Computed values

a (001)-oriented BaSn surface (No. 63) (9.4 Å thick) was studied in DFT-PBE, where its mean NN distance equals 3.312 Å, its film thickness t from the outermost nuclear positions equals 7.417 Å and its shortest interatomic distance equals 2.923 Å. Within PBE0@PBE, N(O) in La₂YAlO₆ (No. 148) (N doping level: 16.7%) is found to have a calculated largest energy gap near the Fermi level of 3.119 eV, a calculated energy separation between the highest filled and lowest empty states of 2.078 eV, a total spin moment per cell of 1 μ_B and a maximum site-projected spin moment of 0.269 μ_B.